crystal	symmetry	case	method	result
YCuMgS3	Cmcm	-	r2SCAN	net spin moment 0.00 μB/atom
CaMg2GaN3	R3m	-	r2SCAN, for one domain at 0 K	magnitude of d33 along [001] 5.9 pC/N
LiN3	C2/m	gap: G0W0	G₀W₀@r2SCAN	theoretical lowest direct QP bandgap (G0W0, before subtracting the exciton binding energy) 7.83 eV
B20 PtAl	P213	-	PBEsol	λ × mean-squared phonon energy 80 meV²; Allen–Dynes logarithmic average frequency 15.2 meV